Simulation summary

crystal  space group  method  formation energy [eV per atom]
Sr$_2$H$_2$(BH$_4$)I  R3m, #160  r²SCAN  -0.69
Li$_2$Ge$_3$ON$_4$  Cm, #8  r²SCAN  -0.76
CsMgI$_3$ (cesium magnesium triiodide)  P6$_3$/mmc, #194  r²SCAN  -1.48
SnNbS$_2$  P6$_3$/mmc, #194  r2SCAN+rVV10  -1.01
TlInSe$_2$ (thallium indium selenide)  C2/m, #12  r2SCAN+rVV10  -0.63
LiSi$_2$P$_5$  C2/m, #12  r2SCAN+rVV10  -0.26
KNa2Bi3  Pmmm  r2SCAN+rVV10  -0.39
Si$_2$CN$_2$H$_2$  Aea2, #41  r2SCAN+D4  -0.72
AgAuSe  Fmmm  HSE06  -0.16
CsRbRe$_2$O$_8$  I$\bar{4}$, #82  r²SCAN  -2.05
ThFeP$_2$  P4/nmm, #129  r²SCAN  -0.97
Hg$_3$O$_2$Cl$_2$  P2$_1$/c, #14  r2SCAN+rVV10  -0.64
Li$_3$La$_3$Sn$_2$S$_8$  R3m, #160  r²SCAN  -1.67
KInO$_2$  Fd$\bar{3}$m, #227  r²SCAN  -1.74
AuPH$_2$  P4$_1$, #76  r2SCAN+rVV10  -0.05
Zn$_3$F$_7$  Cmmm, #65  r2SCAN+rVV10  -2.30